DFT results

crystal  case  theory  remark  thermodynamic threshold (T = 0 K) [eV]
electron-impact cracking of Fe(PF3)2 gas to Fe(PF3)⁺ + PF3 + 2e⁻  -  ωB97M-V//ωB97X-D3(BJ)  not checked against measurements  7.35
gas-phase dissociative ionization e⁻ + Ru(C2Me2)(CO)3 → Ru(CO)3 + MeC≡CMe⁺ + 2 e⁻  C2Me2: 2-butyne  ωB97M-V//ωB97X-D3(BJ)  not checked against measurements  11.06
the gas-phase ion-pair formation e⁻ + SnEtCl2 → SnCl2⁻ + C2H5⁺ + e⁻  -  ωB97M-V//ωB97X-D3(BJ)  not checked against measurements  7.26
gas-phase dissociative electron attachment e⁻ + F2 → F⁻ + F  parent molecule: fluorine  ωB97M-V//ωB97X-D3(BJ)  not checked against measurements  -1.79
the gas-phase dissociative ionization e⁻ + Ti(OMe)3(SMe) → Ti(OMe)3 + SMe⁺ + 2 e⁻  -  ωB97M-V//ωB97X-D3(BJ)  not checked against measurements  11.91
gas-phase EI fragmentation RuOF3 + e⁻ → [RuOF2]⁺ + F + 2e⁻  -  CCSD(T)//ωB97X-D3(BJ)  not checked against measurements; some of this molecule's thresholds have a large triples correction; a ground state's spin is unsure  13.67
gas-phase dissociative electron attachment e⁻ + TiF4(SMe2) → TiF4⁻ + Me2S  -  ωB97M-V//ωB97X-D3(BJ)  not checked against measurements  -1.24
gas-phase EI fragmentation RhClBr2 + e⁻ → [RhBr2]⁺ + Cl + 2e⁻  -  CCSD(T)//ωB97X-D3(BJ)  not checked against measurements; a ground state's spin is unsure  11.76
the gas-phase dissociative ionization e⁻ + HCOCl → HCO + Cl⁺ + 2 e⁻  -  r2SCAN-D4//ωB97X-D3(BJ)  not checked against measurements  16.60
gas-phase DEA channel SnF2(NH2) + e⁻ → SnF2⁻ + NH2  -  r2SCAN-D4//ωB97X-D3(BJ)  not checked against measurements  -0.04
the gas-phase dissociative electron attachment e⁻ + Te(CF3)2 → Te(CF3) + CF3⁻  -  r2SCAN-D4//ωB97X-D3(BJ)  not checked against measurements  0.53